DFT results

RPBE ΔSCF on r²SCAN+rVV10 geometries run on bare Ir(111), I atom (bonded to H, and to Ir of the surface) of intact adsorbed HI, coverage 0.98 per nm² (remark: its lab check passed, but had no case like this; at best metastable, as a reacted form is lower) finished: I 3d5/2 BE (vs. EF, one-point calibration to experiment) = 620.72 eV
PBEsol ΔSCF on r²SCAN+rVV10 geometries run on bare Rh(111) slab, I atom (bonded to 3 Rh of the surface) of reacted TiI4 (split into I3Ti (on Rh) and I (on Rh)), 1.01 nm⁻² coverage (remark: its lab check passed, but had no case like this; other products may be lower) finished: I 3d5/2 BE (vs. EF, one-point calibration to experiment) = 619.77 eV